DFT results

CdI2-type SiS₂ [P-3m1, trigonal] / DD-RSH-CAM / calculated largest gap near EF 2.424 eV / calculated gap between the highest occupied and lowest unoccupied levels 2.424 eV
arsenopyrite-type IrN₂ / HSE06 / calculated largest gap near EF 1.113 eV / calculated gap between the highest occupied and lowest unoccupied levels 1.113 eV
hexagonal GaS, aluminum substitutional on sulfur (Al_S), 1 out of 16 / HSE06 / calculated largest gap near EF 0.333 eV / calculated gap between the highest occupied and lowest unoccupied levels 0.000 eV; vs measured: undoped GaS (P63/mmc): band gap = 2.5 eV
MgInAlO4 [Cm], Cd substituting for Al (4-fold site), 1 in 4 / DD-RSH-CAM / calculated largest gap near EF 3.384 eV / total spin moment per cell 1 μB / largest local magnetic moment (spin contribution) 0.541 μB
SnTlBr₃ [Cmcm, orthorhombic], sulfur substitutional on bromine (S_Br) (4-fold site), 1 out of 18 / LDA / calculated largest gap near EF 0.967 eV / calculated gap between the highest occupied and lowest unoccupied levels 0.000 eV
Mo₂W₂S₅Te₃ [Pm, monoclinic], neutral tellurium vacancy (V_Te) (site 2 of 3), periodic cell with 24 atoms / HSE06 / calculated largest gap near EF 0.329 eV / calculated gap between the highest occupied and lowest unoccupied levels 0.329 eV
SnCa₄Te₅ [I4/mmm, tetragonal] / HSE06 (remark: doubtful: differences from other cells or methods may come from unequal k-meshes, smearings or other settings) / calculated largest gap near EF 0.997 eV / calculated gap between the highest occupied and lowest unoccupied levels 0.997 eV
MoLiRbO₄ [Cc, monoclinic], lead substitutional on lithium (Pb_Li), 1 out of 4 / HSE06 / calculated largest gap near EF 3.154 eV / calculated gap between the highest occupied and lowest unoccupied levels 1.477 eV / total spin moment per cell 1 μB / largest local magnetic moment (spin contribution) 0.479 μB
beta-TaNO [P21/c] / TM / calculated largest gap near EF 2.007 eV / calculated gap between the highest occupied and lowest unoccupied levels 2.007 eV; vs measured: band gap = 2.5 eV
chalcopyrite CuBSe₂, tantalum substitutional on copper (Ta_Cu), 1 out of 8 / DD-r2SCANH / calculated largest gap near EF 0.926 eV / calculated gap between the highest occupied and lowest unoccupied levels 0.763 eV
Pd₃MgO₆ [Cmmm, orthorhombic], lithium substitutional on magnesium (Li_Mg), 1 out of 4 / MVS (remark: doubtful) / calculated largest gap near EF 0.558 eV
Cu₃K₂Ge₅O₁₄ [P-1, triclinic], neutral oxygen vacancy (V_O) (site 6 of 7), periodic cell with 48 atoms / r2SCAN+D3(BJ) / calculated largest gap near EF 0.699 eV / calculated gap between the highest occupied and lowest unoccupied levels 0.699 eV